Calculated properties

HSE06 gives the (10-10) surface of GdCuCd [P-62m] (12.8 Å film) an electronic DOS in a window of about ±0.2 eV centered on the Fermi energy of 0.629 states/eV per atom, a spin polarization ratio near the Fermi energy of 31.76 % and a maximum spin magnetic moment on a single atom of 7.429 μ_B.
r²SCAN+D4 gives a neutral Cd vacancy (site 1 of 6) in Cd6ZnS2Se5 [R3m] (42-atom cell) (remark: doubtful: the moment doesn't fit the electron count, so bands are partly filled on this k-mesh) a computed largest gap near EF of 0.918 eV and a computed energy gap between occupied and unoccupied states of 0.000 eV.
PBEsol gives a (100) thin film of Ca2AlF8 (about 13 Å thick, orientation given in the ordered crystal's axes, with strontium in place of the outermost calcium) a WF of 6.74 eV.
r²SCAN predicts that Cr2In4SeS7 [Cm] has a mean atomic volume of 22.3 A^3/atom.
MACE-MPA-0+D3(BJ) (machine-learned potential) gives a Cl-on-Se substitution (site 2 of 5) in Ga7AlTe3Se5 [No. 156] (1 of 15 replaced) a ΔE_sub of 0.08 eV.
r²SCAN predicts that a neutral N interstitial in TaTi2C2Si [No. 164] (simulation box of 48 atoms) has an electronic DOS in a window of about ±0.4 eV centered on the Fermi energy of 0.266 states/eV per atom.
HSE06 predicts that the (001) face of Mg4YPt2 [No. 136] (film thickness 8.9 Å) has a WF of 3.81 eV.
HSE06 gives the (11-20) surface of Ta3W3Mo [R3m] (9.0 Å film) (remark: doubtful: it includes the strain energy of another functional's geometry) an E_surf of 3.17 J/m².
HSE06 gives In5GaAl2N2P6 [No. 8] (remark: doubtful: it includes the strain energy of another functional's geometry) a mixing energy relative to Ga3AlNP3 and In3AlNP3 in the R3m structure of -24.26 meV/atom.
HISS gives Pt3Cu2 [No. 83] an electronic DOS in a window of about ±0.2 eV centered on the Fermi energy of 0.554 states/eV per atom.
r²SCAN gives a neutral missing P atom in Ga3BN3P [No. 156] (simulation box of 32 atoms) a net spin magnetic moment per cell of 1 μ_B and a maximum spin magnetic moment on a single atom of 0.153 μ_B.
r²SCAN gives HfNi8 [No. 139] a magnetic moment per atom of 0.36 Bohr magnetons per atom.